When SbPO4 (space group P21/m) is calculated with PBE+D3(BJ), the largest normal-mode wavenumber at the simulation cell's Brillouin-zone center is 1052 cm-1. When a (100)-oriented LaCuAl₃ surface (space group #107) (4.3 Å thick) is calculated with PBE+D3(BJ), the density of states within about 0.2 eV of the Fermi energy is 0.618 states/eV per atom. We ran GGA-PBE on a thin (101̄0)-oriented layer of BP (roughly 8 Å in thickness, outermost B sites occupied by Ga) and found that its theoretical energy gap is 0.00 eV. When a (010)-oriented C54 TiGe₂ surface (10.7 Å thick) is calculated with vdW-DF2 (remark: doubtful: it includes the strain energy of another functional's geometry), the surface energy is 0.67 J/m^2. When a Pb atom occupying an In lattice site in Y₃InN₄ (space group #139) (substituted fraction x = 1/4) is calculated with PET-OMat-S (machine-learned potential), the energy of substitution is 1.20 eV. When neutral F at an interstitial site in In₂GaAl₃N₆ (space group #8) (36-atom supercell, referenced to the pure elements) is calculated with PET-MAD-S 1.6 (machine-learned potential), the formation energy E_f is -0.54 eV. Experimentally, Mg0.5Zn0.5O (alloy) has a band gap of 4.5 eV (film, metastable solid solution). When a (112̄0)-oriented ordered Mg₀.₅Zn₀.₅O surface (space group #156) (4.9 Å thick) is calculated with GGA-PBEsol, the theoretical energy gap is 2.28 eV. When a (001)-oriented scheelite-type SrMoO₄ surface (12.2 Å thick) is calculated with r²SCAN, the valence band maximum below the vacuum level is 7.41 eV. When a neutral Ti vacancy (site 1 of 2) in HfZrTi₂O₈ (space group #35) (24-atom supercell, referenced to the pure elements) is calculated with GGA-PBE, the formation energy E_f is 14.77 eV. When a neutral O vacancy (next to 1 Ir and 2 Ti) in TiIrO4 (space group Cmmm) (24-atom cell) is calculated with LDA, the density of states within about 0.4 eV of the Fermi energy is 0.427 states/eV per atom. We ran r²SCAN on CrOCl (space group #59) and found that its net magnetization is 1.00 μ_B/atom. When neutral Li at an interstitial site in MgZn₂O₃ (space group #156) (48-atom supercell, referenced to the pure elements) is calculated with GGA-PBE (remark: doubtful), the formation energy E_f is 0.04 eV. We ran PET-OMat-S+D3(BJ) (machine-learned potential) on a two-dimensional crystal of CaBiS₂F (space group #129) (1 layer thick) and found that its cleavage energy is 0.67 J/m^2. We ran r²SCAN on Rb₂O₆IBr (space group #160) and found that its electron effective mass is 0.64 m₀. We ran PW91 on a Cl atom occupying an I lattice site (2-fold site) in TlAg₂I₃ (space group #63) (substituted fraction x = 1/12) (remark: doubtful: it includes the strain energy of another functional's geometry) and found that its energy of substitution is -0.29 eV. We ran PBE+D3(BJ) on In₃GaTe₂Se₂ (space group #156) and found that its lattice constant a is 4.122 angstrom and its c lattice constant is 16.75 angstrom.